First-principles data

| Crystal | Space group | Method | Result |
|---|---|---|---|
| intermetallic Ba2CuGa | No. 8 | r2SCAN+rVV10 | resistivity times mean free path along worst axis 112 ×10⁻¹⁶ Ω m²; spin polarisation of current -8 % |
| Na2CeCrSe4 (sodium cerium chromium selenide) | No. 10 | r²SCAN | resistivity times mean free path along worst axis 171 ×10⁻¹⁶ Ω m²; spin polarisation of current 100 % |
| intermetallic BaLa2Ru | No. 166 | r²SCAN | resistivity times mean free path along worst axis 46.3 ×10⁻¹⁶ Ω m² |
| Sr8AuIn2 | C2/m | r²SCAN | resistivity times mean free path along worst axis 90.7 ×10⁻¹⁶ Ω m² |
| intermetallic Sr4Mg | No. 87 | r²SCAN | resistivity times mean free path along worst axis 33.2 ×10⁻¹⁶ Ω m² |
| BaZrP | P4/nmm | r2SCAN+rVV10 | resistivity times mean free path along worst axis 54.0 ×10⁻¹⁶ Ω m² |
| ordered Ba2Mg0.5Cd0.5 | No. 123 | r²SCAN | resistivity times mean free path along worst axis 140 ×10⁻¹⁶ Ω m² |
| intermetallic Ti5CrMn4 | No. 123 | r²SCAN | resistivity times mean free path along worst axis 33.3 ×10⁻¹⁶ Ω m²; spin polarisation of current -24 % |
| SrY | P4/nmm | r²SCAN | resistivity times mean free path along worst axis 70.6 ×10⁻¹⁶ Ω m²; spin polarisation of current -37 % |
| intermetallic Ba2MgPd | No. 160 | r2SCAN+rVV10 | resistivity times mean free path along worst axis 112 ×10⁻¹⁶ Ω m² |